(101)-oriented α-cristobalite SiO2 with 4.9 single surface silanol groups per square nanometer, etch step (*NH)(*O)2SiF + HF(g) + NH3(g) → (*NH)(*O)SiF2 + *OH + NH3(g) (HF breaking the Si-O back bond, with NH3 as the proton's relay; NH in place of one of the site's O neighbours), simulation box with 1.63 nm² in-plane area by RPBE//r2SCAN+rVV10 (remark: not checked against measurements; a lower adsorbed state, with the proton already passed, may exist) => E(slab with both reactants co-adsorbed) − E(slab) − ΣE(isolated molecules) -0.83 eV